Computed values

[SevenNet-0 (machine-learned potential)] intermetallic MnFe2Al in R-3m, #166, V_Al^{0}, 32-atom simulation cell, with respect to the elemental phases: defect formation enthalpy ΔH_f = 2.29 eV
[r2SCAN] Zn2SSe in R3m, neutral Se vacancy (site 1 of 2), 32-atom cell, from the pure elements: defect formation enthalpy ΔH_f = 3.82 eV
[PBE+D3(BJ)] tungsten molybdenum telluride WMoTe4 in P2_1/m, #11, V_Mo^{0}, 24-atom simulation cell, with respect to the elemental phases: defect formation enthalpy ΔH_f = 2.20 eV
[LDA] Sn3S2Se in P-3m1, neutral S-on-Se antisite, 24-atom cell, from the pure elements (remark: doubtful): defect formation enthalpy ΔH_f = -0.16 eV
[PBE] SiO2 in Ima2, neutral O vacancy (site 2 of 3), 36-atom cell, O-rich (remark: doubtful: it includes the strain energy of another functional's geometry): defect formation enthalpy ΔH_f = 5.02 eV
[PET-OMat-S (machine-learned potential)] Y3In2Al2GaN8 in Cm, neutral Y-on-In antisite (site 2 of 2), 32-atom cell, from the pure elements: defect formation enthalpy ΔH_f = -3.97 eV
[PBE] zinc aluminate spinel in Fd-3m, #227, H_i^{0}, 28-atom simulation cell, with respect to the elemental phases (remark: doubtful: it includes the strain energy of another functional's geometry): defect formation enthalpy ΔH_f = 3.04 eV
[PBEsol+D3(BJ)] aluminum gallium oxide Al3GaO6 in R3, #146, H_i^{0}, 40-atom simulation cell, with respect to the elemental phases (remark: doubtful: it includes the strain energy of another functional's geometry): defect formation enthalpy ΔH_f = 3.05 eV
[PET-OMat-S+D3(BJ) (machine-learned potential)] Ga2AlNP2 in Imm2, #44, P_i^{0}, 30-atom simulation cell, with respect to the elemental phases: defect formation enthalpy ΔH_f = 0.74 eV
[PET-OMat-S (machine-learned potential)] tantalum niobium carbide TaNbC in P3m1, #156, V_C^{0}, 27-atom simulation cell, with respect to the elemental phases: defect formation enthalpy ΔH_f = 2.72 eV
[PBE+D3(BJ)] W2V2S5Te3 in Cm, #8, Va_V^{0} (site 2 of 2), 24-atom simulation cell, with respect to the elemental phases: defect formation enthalpy ΔH_f = 4.06 eV
[WC] cubic indium(III) arsenide in F-43m, #216, V_As^{0}, supercell of 32 atoms, under indium-rich conditions (remark: doubtful: it includes the strain energy of another functional's geometry): defect formation enthalpy ΔH_f = 2.08 eV
[PBE] Ga3Sb2As in Imm2, #44, H_i^{0}, 30-atom simulation cell, with respect to the elemental phases (remark: doubtful: it includes the strain energy of another functional's geometry): defect formation enthalpy ΔH_f = 1.63 eV
[PBEsol] Al5P2As3 in Imm2, neutral As vacancy (site 2 of 2), 30-atom cell, from the pure elements: defect formation enthalpy ΔH_f = 3.93 eV
[PBE] Cd2Zn4S3Te3 in Cm, #8, V_Cd^{0} (next to 2 S and 2 Te), 36-atom simulation cell, with respect to the elemental phases: defect formation enthalpy ΔH_f = 1.79 eV
[PBEsol] Hf4ZrCN4 in Cm, neutral N vacancy (site 1 of 4), 30-atom cell, from the pure elements: defect formation enthalpy ΔH_f = 3.52 eV
[PBEsol] Na3Cr3GeO8 in P2/m, #10, H_i^{0}, 30-atom simulation cell, with respect to the elemental phases: defect formation enthalpy ΔH_f = 1.44 eV
[LDA] Mo4STe7 in P3m1, neutral Te vacancy (site 3 of 7), 36-atom cell, from the pure elements (remark: doubtful: it includes the strain energy of another functional's geometry): defect formation enthalpy ΔH_f = 3.02 eV
[MACE-MPA-0 (machine-learned potential)] hafnium zirconium niobium nitride Hf2Zr2NbN5 in R3m, #160, V_N^{0} (next to 3 Nb and 3 Zr), 40-atom simulation cell, with respect to the elemental phases: defect formation enthalpy ΔH_f = 1.82 eV
[LDA] lead germanide PbGe in F-43m, #216, V_Ge^{0}, supercell of 32 atoms, under germanium-rich conditions: defect formation enthalpy ΔH_f = 1.00 eV
[SevenNet-0 (machine-learned potential)] C15 NbCo2 in Fd-3m, #227, Nb_Co^{0}, supercell of 24 atoms, under niobium-rich conditions: defect formation enthalpy ΔH_f = 0.44 eV
[PBE] intermetallic Ti2Ag in I4/mmm, #139, V_Ag^{0}, supercell of 27 atoms, under silver-rich conditions: defect formation enthalpy ΔH_f = 1.37 eV
[PBE] intermetallic Ti2Cd in I4/mmm, #139, V_Cd^{0}, supercell of 27 atoms, under titanium-rich conditions: defect formation enthalpy ΔH_f = 1.24 eV
[LDA] Si2CGe in P3m1, #156, V_Ge^{0}, 36-atom simulation cell, with respect to the elemental phases (remark: doubtful: it includes the strain energy of another functional's geometry): defect formation enthalpy ΔH_f = -0.84 eV